Formula; Space group; Method; Density of electronic states g(E) within roughly 0.2 eV on either side of the Fermi level [states/eV per atom]
TiNb6Pb; #38; WC; 1.068